Simulation summary

According to EV93, barium metaniobate (BaNb₂O₆) (No. 51) (+1.6% equibiaxial strain in (010), other strain components zero) (remark: doubtful: the result may have an error that comes from the set-up or the analysis) has a mean electron effective mass of 0.66 m_e.
At the DFT-LDA level, NiCo₁₀Fe (No. 25) shows a net magnetic moment of 1.52 μB/atom.
According to DFT (r2SCAN), RhPbRbF₆ (No. 216) (P = 2 GPa) has a mean electron effective mass of 1.00 m_e.
At the PET-OMat-S (machine-learned potential) level, GaMnSbS (No. 160) (remark: not the ground state) shows a lowest optical phonon at the zone centre (negative if imaginary) of 48.67 cm⁻¹.